r²SCAN+rVV10 predicts that a self-localized electron in Cd3HgTe4 (I-42m, tetragonal) (remark: no self-trapped carrier was found) has a self-trapping energy E_ST of 0.00 eV. HSE06 gives a calcium vacancy (V_Ca) in Ca2GeO4 (Pnma, orthorhombic) (site 4a at 0 0 0) (remark: further charges may be stable) a (+1/+2) CTL above the VBM of 0.74 eV, a (+1/+2) CTL below the CBM of 4.75 eV, a (-1/+1) CTL above the VBM of 1.47 eV, a (-1/+1) CTL below the CBM of 4.02 eV, a (-2/-1) CTL above the VBM of 1.61 eV and a (-2/-1) CTL below the CBM of 3.88 eV. r²SCAN+U predicts that the FeBi3O6(010) surface (Cmc21, orthorhombic) (top layer 2 O, then O) has a surface energy of 0.38 J/m². r²SCAN+rVV10 predicts that the LuTlSe2(10-14) surface (R-3m, rhombohedral) (top layer Se, then TlLu) has a direction-averaged surface stress (tensile positive) of 0.5 N/m. r2SCAN predicts that the SnAg3P7(010) surface (P21/m, monoclinic) (top layer half a layer of AgSnP, then Ag) has a shift of the outer Sn atoms toward the vacuum, relative to the slab midplane of -0.42 Å, a shift of the outer P atoms toward the vacuum, relative to the slab midplane of -0.10 Å and a shift of the outer Ag atoms toward the vacuum, relative to the slab midplane of -0.37 Å. r2SCAN predicts that the (111) surface of Lu3SnC (Pm-3m) (ending in C over Lu3Sn and, on the other side, ending in Lu3Sn over C) has a surface energy averaged over both terminations of 1.75 J/m² and a tensile surface stress averaged over both faces and all in-plane directions of 0.7 N/m. PBE0 predicts that F on O's site next to F on O's site in MgO (Fm-3m) has an E_b (positive if bound) for F_O^{•} + F_O^{•} -> (F_O-F_O)^{••} of -0.45 eV. r2SCAN gives the Pd4Ti2HfSb4(001) surface (I-42m, tetragonal) (top layer half a layer of Pd, then HfSb2, from the bulk band edges) an IP of 4.61 eV. r²SCAN+rVV10 with HSE06 band edges gives bromine substituting for sulfur (Br_S) in ottemannite Sn2S3 (site 4c at 0.28 0.25 0.71, in the growth that favours it most) a defect formation energy of the +1 charge state for E_F at the valence band edge of -0.09 eV and a defect formation energy of the -1 charge state for E_F at the valence band edge of 1.83 eV. r2SCAN gives the SnSrSiO5(130) surface (C2/c, monoclinic) (top layer 2 O, then O) a surface energy of 1.39 J/m². HSE06 gives nitrogen substituting for oxygen (N_O) in Sn2Al2Ca2O9 (Pbcn, orthorhombic) (site 4c at 0 0.47 0.25) a (0/+1) CTL above the VBM of 1.30 eV, a (0/+1) CTL below the CBM of 3.54 eV, a (-1/0) CTL above the VBM of 2.87 eV and a (-1/0) CTL below the CBM of 1.97 eV. r2SCAN predicts that the AlPtCa(001) surface (Pnma, orthorhombic) (top layer Ca, then Pt) has a surface energy of 1.17 J/m². HSE06 gives the (2-1-15) surface of InSiS3 (P-31m) (ending in S (out of In2S6) over 3 S (out of In2S6), Si, In2S3 (out of In2S6), Si, Si, In2S5 (out of In2S6) and Si, from the bulk band edges) an electron affinity of 5.18 eV. r²SCAN with HSE06 band edges predicts that a sulfur vacancy (V_S) in TiZnSr2S5 (Cmc21, orthorhombic) (site 4a at 0 0.28 0.04, in the growth that favours it most) (remark: further charges may be stable; By its imaginary polar vibration the perfect crystal would distort at 0 K, and these numbers are for the undistorted form) has a ΔH_f (E_F = E_VBM + E_g/2) of 0.08 eV. DD-RSH-CAM gives niobium substituting for zirconium (Nb_Zr) in ZrBaO3 (I4/mcm, tetragonal) a (0/+1) CTL above the VBM of 4.46 eV, a (0/+1) CTL below the CBM of 1.37 eV, a (-1/0) CTL above the VBM of 5.00 eV, a (-1/0) CTL below the CBM of 0.82 eV, a (-2/-1) CTL above the VBM of 5.54 eV and a (-2/-1) CTL below the CBM of 0.29 eV. r²SCAN with HSE06 band edges gives praseodymium substituting for magnesium (Pr_Mg) in CoMgBO4 (Pnma, orthorhombic) an unpaired electron count excluding 4f shells at charge +1 of 0.00 and an unpaired electron count excluding 4f shells at charge 0 of 1. r²SCAN+rVV10 gives Sn2Cl3F (C2/m) an E_vac − E_CBM (monolayer) of 4.03 eV, a layer thickness between outermost atomic planes of 9.86 Å, a repeat distance per layer in the bulk of 9.73 Å and a shortest interatomic distance between layers of 3.35 Å. HSE06 predicts that the Zr6O11(100) surface (Pmm2, orthorhombic) (top layer Zr3O5, then Zr3O6, from the bulk band edges) has an IP of 3.50 eV. HSE06 gives interstitial H in rutile TiO2 (P42/mnm) (remark: further charges may be stable) a 300 K emission peak width (FWHM) for capture of a VBM hole by the 0 charge state of 0.62 eV. r²SCAN+rVV10 predicts that the (011) surface of Ga4BiAs3 (Amm2) (ending in half a plane of Ga over BiAs) has an electron work function of 4.75 eV. r2SCAN predicts that the SnRhY(10-10) surface (P-62m, hexagonal) (top layer Y, then Rh) has an electron work function of 3.50 eV. r2SCAN gives the TaH(110) surface (Cccm, orthorhombic) (top layer half a layer of TaH2, then Ta) a surface energy of 2.42 J/m². HSE06 gives migration of the iron interstitial in diamond-cubic C (q = 0, unpaired electrons: 2) an E_m (3D) of 0.65 eV. r²SCAN+U gives the Mn_O + O_Mn antisite pair in pyrolusite (MnO2) (charge: 0) (remark: ends as another defect, in which an exchanged atom lies far from the site that it was given) a defect formation energy E_form of a closely spaced antisite pair of 9.52 eV. r²SCAN+rVV10 predicts that a neutral oxygen vacancy (V_O) in WSn3O6 (C2/c, monoclinic) (site 8f at 0.21 0.14 0.06, O-rich) has an energy of formation of 4.42 eV. r²SCAN with HSE06 band edges predicts that a copper vacancy (V_Cu) in Cu3Y3Sb4 (I-43d, cubic) has a (-1/0) CTL above the VBM of 0.01 eV and a (-1/0) CTL below the CBM of 0.61 eV. r2SCAN gives the Mn3O13P3(10-1) surface (P21/m, monoclinic) (top layer 2 O, then Mn, half a layer of O and P and, on the other side, top layer half a layer of O, then P) (remark: The work function lies outside the usual range, so it may be wrong) a surface energy averaged over both terminations of 0.92 J/m² and a tensile surface stress averaged over both faces and all in-plane directions of 1.4 N/m. r2SCAN gives a neutral titanium vacancy (V_Ti) in Ti6C5 (C2/m, monoclinic) (site 8j at 0.24 0.18 0.25, Ti-rich) an energy of formation of 6.88 eV. r²SCAN+rVV10 gives SnLi2GeCl6 (R3, rhombohedral) a hull distance of 24 meV atom⁻¹, an E_coh of 3.34 eV atom⁻¹, a mass per unit volume of 2.85 g cm⁻³ and a spin-orbit-corrected formation energy per atom of -1.477 eV atom⁻¹. r2SCAN gives the Ta2Ge(110) surface (I4/mcm, tetragonal) (top layer 2 Ta, then Ta and, on the other side, top layer Ta, then 2 Ge) a surface energy averaged over both terminations of 2.63 J/m² and a tensile surface stress averaged over both faces and all in-plane directions of 1.5 N/m. r2SCAN predicts that C on Si's site next to a vacancy of Si in β-Si3N4 (P63/m) (remark: the host may rearrange around C_Si–v_Si(-1); the host may rearrange around C_Si–v_Si(-2); C_Si–v_Si can rearrange into a lower defect) has a (-2/-1) CTL above the VBM of 1.70 eV. r2SCAN gives the orthorhombic Mo4O11(011) surface (Pnma, orthorhombic) (top layer half a layer of O, then MoO) an electron work function of 5.86 eV.